DFT results

Calculations on Ca2CrVO6 [C2/m] with PBEsol yield an atomic volume of 11 A^3/atom.
Calculations on monoclinic ZrSn2S4Se2 [Cm] (uniaxially strained by +0.8% along [010]) with LAK yield an effective mass of electrons of 0.79 m₀.